Calculated properties

Within r²SCAN+rVV10, the (-111) surface of monoclinic ZrO2, bare at first, then loaded with 6.8 HCl per nm² (simulation cell with a 1.33 nm² cross-section parallel to the surface) (remark: a rebuilt layer, which a real surface needn't reach) is found to have an avg. Bader partial charge, added H on 1 O of 0.63 e and a r(H-O), average bond length for added H atoms bonded to 1 O of 0.990 Å.